DFT results

h-BN, (C_B–Si_B) defect complex, charge state +1, C1 symmetry, experimental lattice parameters by RPBE -> ⟨d(C–N)⟩ over 3 N neighbors of the defect C 1.366 Å